First-principles data

Calculations on an O atom (bonded to 3 Ga; 3.68 Å from the defect) at interstitial H (charge -1; as a hydroxyl; nearest metals Ga at 2.3 Å, Ga at 2.4 Å, Ga at 2.6 Å, Ga at 2.7 Å and Zn at 3.1 Å) in amorphous Ga-Zn mixed oxide with a molar Ga-to-Zn ratio of 5:1 with DFT (r2SCAN) (remark: not checked against measurements; a learned potential made the glass; metals trap two of the electrons; without the cell's charged background, about 0.2 eV higher per unit of positive charge; with the core hole its sign may differ) yield an initial-state O 1s binding energy relative to the average for oxygen in the defect-free film of 0.75 eV and an initial-state contribution to the O 1s binding energy shift, referenced to the same atom with no defect present of 0.12 eV.
Calculations on an O atom (bonded to 1 In and 2 Ga; 3.31 Å from the defect) at an O vacancy (charge +2; the missing O was bonded to 2 In and 2 Ga; nearest metals Ga at 2.2 Å, In at 2.4 Å, In at 2.5 Å, Ga at 3.0 Å and Ga at 3.3 Å) in amorphous InGaZnO_x (In/Ga/Zn molar ratio 2/3/1) with DFT (r2SCAN) (remark: not checked against measurements; a learned potential made the glass; without the cell's charged background, about 0.2 eV higher per unit of positive charge; with the core hole its sign may differ) yield an initial-state O 1s binding energy relative to the average for oxygen in the defect-free film of -0.17 eV and an initial-state contribution to the O 1s binding energy shift, referenced to the same atom with no defect present of 0.14 eV.
Calculations on an O atom (bonded to 1 In and 2 Ga; 3.98 Å from the defect) at interstitial H (charge +1; as a hydroxyl; nearest metals In at 2.6 Å, Ga at 2.6 Å, In at 2.7 Å, In at 2.8 Å and In at 3.5 Å) in amorphous In-Ga oxide (In:Ga = 2:1) with DFT (r2SCAN) (remark: not checked against measurements; a learned potential made the glass; without the cell's charged background, about 0.2 eV higher per unit of positive charge; with the core hole its sign may differ) yield an initial-state O 1s binding energy relative to the average for oxygen in the defect-free film of -0.14 eV and an initial-state contribution to the O 1s binding energy shift, referenced to the same atom with no defect present of 0.14 eV.
With DFT (r2SCAN), we obtain for an O atom (bonded to 1 Ga and 3 Zn; 3.20 Å from the defect) at an O vacancy (charge +2; the missing O was bonded to 2 Ga and 2 Zn; nearest metals Ga at 2.2 Å, Zn at 2.4 Å, Zn at 2.5 Å, Ga at 2.6 Å and Ga at 3.2 Å) in amorphous Ga-Zn oxide (Ga:Zn = 1:1) (remark: not checked against measurements; a learned potential made the glass; without the cell's charged background, about 0.2 eV higher per unit of positive charge; with the core hole its sign may differ) an initial-state O 1s binding energy relative to the average for oxygen in the defect-free film of 0.04 eV and an initial-state contribution to the O 1s binding energy shift, referenced to the same atom with no defect present of 0.13 eV.